1. ferroelectric lithium niobate in R3c, Mn substituting for Li (Mn(Li)): DFT-HSE06 (remark: a less sure level; this method missed its lab check on levels) emission width at 300 K (hole capture at charge +1) 0.82 eV
2. Dy2O3 in Ia-3, Ni on Dy's site, on the 8a site with 6 O neighbours at a mean 2.28 Å: DD-RSH-CAM (remark: this method missed its lab check on levels) emission width at 300 K (electron capture at charge 0) 0.73 eV
3. luzonite-type Ga0.75Al0.25As, Na substituting for Ga (Na(Ga)), atomically ordered alloy: DFT-HSE06 emission width at 300 K (electron capture at charge -1) 0.26 eV
4. ordered Mg0.75Cd0.25Te in P-43m, P substituting for Mg (P(Mg)), atomically ordered alloy: DFT-HSE06 emission width at 300 K (hole capture at charge 0) 0.50 eV
5. 4H-silicon carbide in P63mc, vanadium substituting for C, 2a site, CN = 4 (Si), d_avg = 1.89 Å: DFT-HSE06 (remark: this method missed its lab check on levels) emission width at 300 K (hole capture at charge 0) 0.39 eV
6. rhombohedral bismuth selenide in R-3m, Nb substituting for Bi (Nb(Bi)): DD-RSH-CAM (remark: this method missed its lab check on levels) emission width at 300 K (hole capture at charge +1) 0.25 eV
7. cubic lanthanum oxide, W interstitial (W(i)): DFT-HSE06 (remark: a lower state may be missing; a charge may not be stable; this method missed its lab check on levels) emission width at 300 K (electron capture at charge +5) 0.65 eV
8. HfZrO4 in P21, Ce on Hf's site, an ordered alloy: DD-RSH-CAM (remark: not checked against measurements) emission width at 300 K (hole capture at charge -1) 0.73 eV
9. cubic calcium fluoride, Au substituting for Ca (Au(Ca)): DD-RSH-CAM (remark: this method missed its lab check on levels) emission width at 300 K (hole capture at charge -1) 0.91 eV
10. ScAl7N8 in Cm, Ca on Al's site, an ordered alloy, on the 2a site with 4 N neighbours at a mean 1.91 Å: DD-RSH-CAM (remark: this method missed its lab check on levels) emission width at 300 K (electron capture at charge 0) 0.63 eV
11. monoclinic arsenic triselenide in P21/c, Cr substituting for As (Cr(As)), Wyckoff position 4e, coordinated by 3 Se at 2.42 Å on average: DFT-HSE06 (remark: this method missed its lab check on levels) emission width at 300 K (hole capture at charge -1) 0.32 eV
12. ordered Mg0.125Zn0.875Se in F-43m, Ir substituting for Zn (Ir(Zn)), ordered alloy, Wyckoff position 4b, coordinated by 4 Se at an average distance of 2.47 Å: DD-RSH-CAM emission width at 300 K (electron capture at charge +1) 0.33 eV
13. cubic scandium oxide, Ce substituting for Sc (Ce(Sc)), 8a site, CN = 6 (O), d_avg = 2.12 Å: DD-RSH-CAM (remark: not checked against measurements) emission width at 300 K (hole capture at charge 0) 0.78 eV
14. silicon carbodiimide nitride in Aea2, Mn interstitial (Mn(i)): DD-RSH-CAM (remark: a lower state may be missing; this method missed its lab check on levels) emission width at 300 K (hole capture at charge +1) 1.19 eV
15. ordered Ga0.125Al0.875N in Cm, Re substituting for Ga (Re(Ga)), atomically ordered alloy: DD-RSH-CAM emission width at 300 K (electron capture at charge +2) 0.63 eV
16. ordered Ga0.25Al0.75P in P-43m, Co substituting for Al (Co(Al)), atomically ordered alloy: DFT-HSE06 (remark: this method missed its lab check on levels) emission width at 300 K (electron capture at charge 0) 0.25 eV
17. YAl3N4 in Cm, vanadium substituting for Y, atomically ordered alloy: DFT-HSE06 (remark: this method missed its lab check on levels) emission width at 300 K (electron capture at charge +2) 0.65 eV
18. yttrium aluminum garnet (YAG), Ni substituting for Y (Ni(Y)): DFT-HSE06 (remark: this method missed its lab check on levels) emission width at 300 K (electron capture at charge 0) 0.68 eV
19. carbon in Fd-3m, Zn interstitial (Zn(i)): DD-RSH-CAM (remark: a lower state may be missing; not converged with the cell's size; this method missed its lab check on levels) emission width at 300 K (hole capture at charge -1) 0.38 eV
20. wurtzite beryllium oxide in P63mc, Fe interstitial (Fe(i)): DD-RSH-CAM (remark: a lower state may be missing; the guest may have taken a host atom's site; this method missed its lab check on levels) emission width at 300 K (hole capture at charge +1) 0.92 eV
21. tetragonal barium titanate in P4mm, Ca substituting for Ti (Ca(Ti)): DD-RSH-CAM (remark: the perfect host is probably unstable at 0 K; a charge may not be stable) emission width at 300 K (electron capture at charge -1) 0.68 eV
22. ordered In0.25Al0.75As in P-43m, P substituting for In (P(In)), atomically ordered alloy: DFT-HSE06 emission width at 300 K (hole capture at charge 0) 0.24 eV
23. alpha-aluminum fluoride, Mn interstitial (Mn(i)): DFT-HSE06 (remark: a lower state may be missing; this method missed its lab check on levels) emission width at 300 K (hole capture at charge +1) 0.80 eV
24. zircon-type ZrSiO4, B substituting for Si (B(Si)): DD-RSH-CAM (remark: this method missed its lab check on levels) emission width at 300 K (electron capture at charge 0) 0.88 eV
25. α-germanium selenide, Pd substituting for Ge (Pd(Ge)): DD-RSH-CAM emission width at 300 K (electron capture at charge 0) 0.26 eV
26. Ga3AlP4 in P-43m, Li on Al's site, an ordered alloy: DD-RSH-CAM (remark: not converged with the cell's size; a charge may not be stable) emission width at 300 K (electron capture at charge -1) 0.35 eV
27. 3R-molybdenum disulfide in R3m, I substituting for S (I(S)), 3a site, CN = 3 (Mo), d_avg = 2.40 Å: DD-RSH-CAM (remark: this method missed its lab check on levels) emission width at 300 K (hole capture at charge 0) 0.18 eV
28. ordered Mg0.5Zn0.5Se in P-4m2, Ti substituting for Zn (Ti(Zn)), atomically ordered alloy: DFT-HSE06 (remark: this method missed its lab check on levels) emission width at 300 K (hole capture at charge 0) 0.35 eV
29. cubic strontium titanate, Re substituting for Ti (Re(Ti)): DFT-HSE06 (remark: a less sure level) emission width at 300 K (hole capture at charge +2) 0.71 eV